| Formula | Space group | Theory | Formation energy with respect to competing phases [meV/atom] |
|---|---|---|---|
| ferric phosphate (FePO4) | C222, #21 | r2SCAN | 37 |
| F4 Ge3 O4 | Pm, #6 | r2SCAN+rVV10 | 39 |